Task: estimate the DFT-PBEsol result for InGa4P5 [I-4m2] (remark: without LO-TO splitting).
Answer: top optical phonon 374 cm-1

Task: estimate the rSCAN result for β-NiMn (+0.8% uniaxial strain parallel to [110]).
Answer: calculated band gap 0.00 eV
Experiment gives unstrained NiMn (L1_0, P4/mmm) a band gap of 0 eV (a metal, no gap).

Q: What does DFT-PBEsol give for Sr2PtH4 [I4/mmm] (-1% biaxial strain parallel to (001))?
A: The lowest optical phonon at the zone centre (negative if imaginary) is 88.66 cm⁻¹.

Task: estimate the DFT (LDA) result for AuBiO4 [I-4].
Answer: calculated band gap 0.00 eV

Task: estimate the DFT-r2SCAN result for ZnHfN2 [R-3m].
Answer: hole mass (harmonic mean over directions) 0.597 m_e

Q: What does SevenNet-0 (machine-learned potential) give for CoPt2NiSi2 [R3m] (+0.75% biaxial strain parallel to (0001)) (remark: doubtful: it relaxed to a cell whose proportions differ from the given one's by over 8%; without LO-TO splitting)?
A: The top optical phonon is 340 cm-1.

Task: estimate the rVV10 result for vulcanite CuTe (+4.5% biaxial strain parallel to (001)) (remark: doubtful).
Answer: energy relative to the unstrained cell 16.61 meV/atom

Task: estimate the r²SCAN0 result for ordered MgS0.25Se0.5Te0.25 [P-4m2] (-1.6% uniaxial strain parallel to [110]).
Answer: calculated smallest direct gap 3.938 eV

Task: estimate the DFT (LDA) result for Al2LaZn3 [P6/mmm].
Answer: volume 17.6 Å³/atom

Task: estimate the DFT-r2SCAN result for NiGa [Cmcm].
Answer: density of states within about 0.2 eV of the Fermi level 0.413 states/eV per atom and mean Fermi velocity 6.116 10⁵ m/s

Q: What does SG4 give for WRh [P4/mmm]?
A: The resistivity times mean free path, ρλ (in the basal plane) is 7.429 10⁻¹⁶ Ω m² and the resistivity times mean free path, ρλ (along c) is 8.595 10⁻¹⁶ Ω m².

Task: estimate the LAK result for SnPtO4 [P2/m] (remark: doubtful).
Answer: hole mass (harmonic mean over directions) 1.645 m_e

Q: What does rev-vdW-DF2 give for ordered Ge0.5Si0.5C [P-6m2] (-0.5% uniaxial strain parallel to [11-20]) (remark: without LO-TO splitting)?
A: The top optical phonon is 920 cm-1.

Q: What does TM give for CaMgCu [P4/nmm]?
A: The density of states within about 0.2 eV of the Fermi level is 0.580 states/eV per atom.

Task: estimate the DFT-r2SCAN result for CuNiGaAl [P4mm] (on the lattice of PdNiGaAl).
Answer: calculated band gap 0.00 eV

Task: estimate the DFT-PBEsol result for Cs2AsBr5 [I4mm].
Answer: energy of formation -1.31 eV/atom

Task: estimate the DFT-r2SCAN result for KLiZnTe2 [P3m1] (remark: doubtful).
Answer: static permittivity 9.6

Task: estimate the DFT (LDA) result for Ca3Se2Te [P-3m1].
Answer: elastic Debye temperature 311.8 K

Task: estimate the DFT-r2SCAN result for Mg3Sc6HfTi2 [Cmmm].
Answer: energy of formation 0.00 eV/atom

Q: What does EAM (force field) give for Pt2AgAu [P2/m] (+1% biaxial strain parallel to (001))?
A: The volume is 15.7 Å³/atom.

Task: estimate the MACE-MPA-0 (machine-learned potential) result for Pd2CuAl3 [P-3m1].
Answer: energy of formation -0.66 eV/atom

Q: What does DFT-r2SCAN give for Ca2BiSb2 [Immm]?
A: The lattice constant a is 4.368 Å, the lattice constant b is 7.762 Å, the lattice constant c is 8.993 Å, the density is 5.801 g/cm³ and the mean distance to the nearest neighbour is 3.208 Å.

Q: What does r²SCANh give for ordered SrTa0.5Nb0.5F7 [Pm] (+1.5% biaxial strain parallel to (001))?
A: The calculated band gap is 6.50 eV.

Task: estimate the DFT-HSE06 result for MoP [P-6m2] (+0.8% uniaxial strain along [1-100]).
Answer: density of states within about 0.2 eV of the Fermi level 0.293 states/eV per atom, mean Fermi velocity 7.772 10⁵ m/s, energy relative to the unstrained cell 0.956 meV/atom and uniaxial stress, positive in tension 2.663 GPa